formula, space group, case, theory, remark, f-orbital spin population in the atom's PAW sphere [electrons]
β-Ga2O3, C2/m, "Sb on Ga's site, charge +1, spin 1/2, on the Ga site with 6 O at a mean 2.00 Å, about Cs symmetry, nucleus: Sb with 6 O at 2.05 to 2.17 Å, part of the defect and with the most spin", HSE06, this charge is never the stable one, 0.001